DFT results

The etch step (*O)3SiF + HF(g) + HF(g) → (*O)2SiF2 + *OH + HF(g) (HF breaking the Si-O back bond, with a second HF as the proton's relay) on α-cristobalite SiO2(101) with a surface F concentration of 4.9 × 10¹⁴ atoms/cm² (supercell cross-section 1.63 nm²) was studied in HSE06-D3(BJ)//r2SCAN+rVV10 (remark: not checked against measurements; a better way to the gas may need less), where its desorption energy of the gas-phase product equals 0.31 eV. Within r2SCAN+rVV10, the reaction O-H* + AlMe3 → O-AlMe2* + CH4 (first ligand exchange) on OH-terminated anatase TiO2(001) with 4.7 terminal OH groups per nm² (periodic surface cell, 1.28 nm²) (remark: not checked against measurements; includes a rearrangement after desorption; other bonds change too) is found to have a product desorption energy of -0.15 eV. Within r2SCAN+rVV10, the reaction O-H* + ZrCp(NMe2)3 → O-Zr(C5H5)(NMe2)2* + HNMe2 (first ligand exchange) on hydroxylated monoclinic ZrO2(001), with 7.5 bridging OH per nm² (1.07 nm² cell) (remark: not checked against measurements; includes a rearrangement after desorption) is found to have a product desorption energy of -0.21 eV. The etch step *MoOCl2 + *Cl → MoOCl3(g) (the Mo is an adatom, and takes Cl from the terrace) on Mo(110) with a terrace Cl density of 5.4 per nm² (1.12 nm^2 surface supercell) was studied in r2SCAN+rVV10 (remark: not checked against measurements; a structure isn't fully relaxed; the open-shell product is less sure), where its E_des of the gaseous product equals 4.81 eV. The etch step *WI3 + *I → WI4(g) (the W is an adatom, and takes I from the terrace) on W(110) with a terrace I density of 0.9 per nm² (1.13 nm^2 surface supercell) was studied in RPBE//r2SCAN+rVV10 (remark: not checked against measurements; the open-shell product is less sure), where its energy to desorb the gaseous product from its lowest-energy adsorbed form found equals 4.70 eV. The reaction PH3(g) + Cl* → PH2* + HCl(g) (exchange with a surface group; the two bonds swap partners) at a surface Si atom on Si(001)-(2×1):Cl (periodic surface cell, 2.36 nm²) was studied in HSE06-D3(BJ)//r2SCAN+rVV10 (remark: not checked against measurements; includes a rearrangement after desorption), where its product desorption energy equals -0.25 eV. The reaction O-H* + Hf(NMe2)4 → O-Hf(NMe2)3* + HNMe2 (first ligand exchange) on hydroxylated HfO2 (monoclinic) (-111), 2.3 terminal + 2.3 bridging OH/nm^2 (periodic surface cell, 1.31 nm²) was studied in rev-vdW-DF2//r2SCAN+rVV10 (remark: not checked against measurements; includes a rearrangement after desorption), where its product desorption energy equals -0.24 eV. The etch step *OH + *OH → *O + H2O(g) (H2O forming from OH and a neighbouring OH; once the site has reacted with 2 HBr) on bare α-Al2O3(0001) (1.37 nm² cell) was studied in HSE06-D3(BJ)//r2SCAN+rVV10 (remark: not checked against measurements; the product is barely a minimum), where its desorption energy of the gas-phase product equals 1.34 eV. The etch step (*Ge)GeCl3 + Cl(g) → *Ge• + GeCl4(g) (Cl• breaking the last Ge-Ge back bond; once the site has reacted with 2 Cl2) on Ge(100) 2×1 with both atoms of every dimer bearing one Cl (1.28 nm^2 surface supercell) was studied in RPBE//r2SCAN+rVV10 (remark: not checked against measurements; includes the strain of a crowded layer), where its E_des of the gaseous product equals -0.21 eV. Within RPBE//r2SCAN+rVV10, the reaction H* + H* → H2(g) (recombinative desorption) at neighbouring atoms of two dimers in one row (Si-H and Ge-H) on otherwise clean Si0.5Ge0.5(001)(2×1) of an unrelaxed epilayer lattice-locked to silicon, −2.0% biaxial strain (periodic surface cell, 2.36 nm²) (remark: not checked against measurements; includes a rearrangement after desorption; one random arrangement of the alloy) is found to have a product desorption energy of -0.32 eV. The etch step *GaCl + *N + HF(g) + HF(g) → *GaCl-F + *N-H + HF(g) (HF splitting its H-F bond over GaCl and N, with a second HF as the proton's relay) on GaN(0001), with three Cl for every four top Ga atoms (initial d(N–Ga) = 1.93, 1.94, 1.95, 1.98 Å at one N site, 1.05 nm² supercell) was studied in RPBE//r2SCAN+rVV10 (remark: not checked against measurements; a better way to the gas may need less; other bonds change too; the polar slab has an unscreened field; the product isn't quite the equation's), where its E_des of the gaseous product equals -0.39 eV. The etch step (*N)2SiF2 + HF(g) + MeOH(g) → (*N)SiF3 + *NH + CH3OH(g) (HF breaking the Si-N back bond, with MeOH as the proton's relay; once the site has reacted with 1 HF; the site also has a dative bond to *NH2) on β-Si3N4(0001) slab capped with 6.0 NH2/nm² and 6.0 NH/nm² (supercell cross-section 1.50 nm²) was studied in HSE06-D3(BJ)//r2SCAN+rVV10 (remark: not checked against measurements; a better way to the gas may need less), where its desorption energy of the gas-phase product equals 0.47 eV. Within RPBE//r2SCAN+rVV10, the etch step *AlF + *NH + HF(g) + HF(g) → *AlF-F + *NH-H + HF(g) (HF splitting its H-F bond over AlF and NH, with a second HF as the proton's relay) on AlN(10-10) surface passivated with one fluorine atom on every top-layer aluminum and one hydrogen atom on every top-layer nitrogen (supercell cross-section 0.93 nm²) (remark: not checked against measurements; a better way to the gas may need less) is found to have a desorption energy of the gas-phase product of 0.21 eV. Within HSE06-D3(BJ)//r2SCAN+rVV10, the reaction H* + H* → H2(g) (recombinative desorption) at the two atoms of one dimer (Si-H and Si-H) on hydrogen-terminated Si(001)-2×1 surface with one phosphorus atom just beneath the reaction site (periodic surface cell, 2.36 nm²) (remark: not checked against measurements) is found to have a product desorption energy of 0.06 eV. Within RPBE//r2SCAN+rVV10, the reaction H* + H* → H2(g) (recombinative desorption) at neighbouring atoms of two dimers in one row (Si-H and Si-H) on otherwise clean Si(001)-2×1 with one C atom in the nearest like top site not bonded to the site (periodic surface cell, 2.36 nm²) (remark: not checked against measurements; a bare dimer is flat rather than buckled in some state; a state with two lone dangling bonds may have a lower, spin-polarized form; includes a rearrangement after desorption) is found to have a product desorption energy of -0.45 eV. The etch step *IrCl2 + *Cl → IrCl3(g) (the Ir is an adatom, and takes Cl from the terrace) on Ir(111) with a terrace Cl density of 1.0 per nm² (1.02 nm^2 surface supercell) was studied in r2SCAN+rVV10 (remark: not checked against measurements; other bonds change too; the open-shell product is less sure), where its E_des of the gaseous product equals 4.38 eV and its energy to desorb the gaseous product from its lowest-energy adsorbed form found equals 4.71 eV. The reaction O-H* + MoF6 → O-MoF5* + HF on model ruthenium native oxide, disordered RuO2 on Ru(0001), OH density 3.8 per nm² (simulation cell cross-section 1.57 nm²) was studied in r2SCAN+rVV10 (remark: not checked against measurements; one patch of a glass that a learned potential made; the reference surface relaxed to a lower form), where its by-product desorption energy equals 0.70 eV. Within r2SCAN+rVV10, the etch step *RuCl2 + *Cl → RuCl3(g) (the Ru is an adatom, and takes Cl from the terrace) on Ru(0001) with a terrace Cl density of 4.0 per nm² (1.01 nm^2 surface supercell) (remark: not checked against measurements; a structure isn't fully relaxed; other bonds change too; the open-shell product is less sure) is found to have an energy to desorb the gaseous product from its lowest-energy adsorbed form found of 5.01 eV. Within RPBE//r2SCAN+rVV10, the etch step *NbCl + *Cl → NbCl2(g) (the Nb is an adatom, and takes Cl from the terrace) on Nb(110) with 3.3 Cl per nm² on its terrace (1.23 nm² cell) (remark: not checked against measurements; the open-shell product is less sure) is found to have an E_des of the gaseous product of 3.41 eV and an energy to desorb the gaseous product from its lowest-energy adsorbed form found of 3.67 eV. Within RPBE//r2SCAN+rVV10, the etch step *PtF5 + *F → PtF6(g) (the Pt is an adatom, and takes F from the terrace) on Pt(111) with 8.4 F per nm² on its terrace (1.07 nm² cell) (remark: not checked against measurements; its electronic state is in doubt; the open-shell product is less sure) is found to have an E_des of the gaseous product of 0.64 eV.